Computed values

1. Cs2HfSe3 (Cmcm): DFT-r2SCAN conduction-band effective mass 0.59 m_e
2. CsBrF2 (R-3m, rhombohedral): DFT-PBEsol conduction-band effective mass 1.21 m_e
3. Fr2MnCl6 (Fm-3m, cubic): r2SCAN+SOC (remark: doubtful) conduction-band effective mass 1.35 m_e
4. KIF6 (R-3): r2SCAN+D3(BJ)-ATM conduction-band effective mass 2.51 m_e